Computed values

- cristobalite-like GeSe2 [I-42d, #122], Zn_Ge: r²SCAN+rVV10 Bader charge of the Zn atom (defect charge 0) 0.77 e, Bader charge of the Zn atom (defect charge -2) 0.78 e
- tetragonal PbTiO3 [P4mm], Zn on Ti's site: r2SCAN Bader charge of the Zn atom (defect charge -2) 1.35 e
- γ-InSe [R3m], interstitial Zn: r²SCAN+rVV10 Bader charge of the Zn atom (defect charge +2) 0.88 e, Bader charge of the Zn atom (defect charge +1) 0.72 e, Bader charge of the Zn atom (defect charge 0) 0.51 e
- rutile SnO2 [P42/mnm], Zn on Sn's site: r2SCAN Bader charge of the Zn atom (defect charge +1) 1.45 e, Bader charge of the Zn atom (defect charge -2) 1.43 e
- cubic CaF2, Zn_Ca: r2SCAN (remark: this charge state isn't settled) Bader charge of the Zn atom (defect charge +1) 1.54 e
- GaN, Zn_i: r2SCAN Bader charge of the Zn atom (defect charge +2) 1.06 e, Bader charge of the Zn atom (defect charge 0) 0.42 e
- antimonselite (Sb2Se3), Zn_Sb, 4c site, 6-fold coordinated by selenium, average site–Se distance 2.95 Å: r²SCAN+rVV10 Bader charge of the Zn atom (defect charge +1) 0.80 e, Bader charge of the Zn atom (defect charge -1) 0.82 e
- bare wurtzite ZnO(10-10), top Zn atom (originally bonded to 3 O) carrying 1 CF3COO (the surface has 1 H on its O atoms), 1.34 nm² cell: r²SCAN+rVV10 Bader charge of the Zn atom 1.34 e, total Bader charge of the ligands -0.74 e, outward displacement of the Zn atom 0.32 Å, length of the Zn atom's shortest bond to the surface 1.92 Å, number of the Zn atom's remaining bonds to the surface 3
- rhombohedral Sb2Te3 [R-3m, #166], Zn_i: r²SCAN+rVV10 Bader charge of the Zn atom (defect charge +2) 0.55 e
- delta-ZnCl2 (100), top Zn atom (originally bonded to 4 Cl) carrying 1 CH3CN, 1.82 nm² supercell: r²SCAN+rVV10 Bader charge of the Zn atom 1.26 e, total Bader charge of the ligands 0.06 e, outward displacement of the Zn atom 0.48 Å, length of the Zn atom's shortest bond to the surface 2.34 Å, number of the Zn atom's remaining bonds to the surface 4
- alpha-quartz O2Si [P3_221, #154], Zn_Si: r2SCAN Bader charge of the Zn atom (defect charge -2) 1.38 e
- ferroelectric LiNbO3, Zn_Li: r2SCAN Bader charge of the Zn atom (defect charge +1) 1.39 e